Computed values

r2SCAN+rVV10, for the best-conducting or the mean polarisation run on Na₄AgAu (P4/mcc) finished: lowest plasmon energy (best-conducting or mean polarization) = 7.24 eV
r2SCAN, with independent particles run on W₂MoB₃ (Cmcm), gap: HSE06, wavelength: 248, period: 100, width: 30, height: 150 finished: n_film(248 nm) = 3.03, k (film, λ = 248 nm) = 2.28
HSE06+D3 run on BaBiO₂I (Pnma) finished: net magnetization = 0.00 Bohr magnetons per atom
r2SCAN meta-GGA run on 6H-carborundum (P6₃mc) finished: mass per unit volume = 3.22 g/cm^3, energy relative to competing phases = -300 meV atom⁻¹, atomisation energy per atom = 6.44 eV atom⁻¹; vs experimental value: density = 3.21 g/cm³ (6H, calculated from cell, X-ray), cohesive energy = 6.34 eV per atom (6H)